DFT results

DFT (r2SCAN) gives Ba₃BiO (space group #221) a DOS near E_F (about ±0.2 eV) of 0.522 states/eV per atom.
HSE06+D3 gives C6H4ClNO2 (space group P-1) (at 3 GPa) a calculated minimum direct band gap of 4.415 eV and a harmonic mean of the directional hole effective masses of 5.294 m0.
MEAM (force field) gives Pt₂Al₃ (space group #164) (+2.4% uniaxial strain along [0001], other dimensions held) a total energy per atom referenced to zero strain of 7.936 meV/atom and a longitudinal stress in uniaxial tension (+) or compression (−) of 6.204 GPa.
DFT (LDA) gives In₂Sn₂O₅ (space group #164) (remark: doubtful: it includes the strain energy of another functional's geometry) a formation energy per atom of -1.44 eV/atom.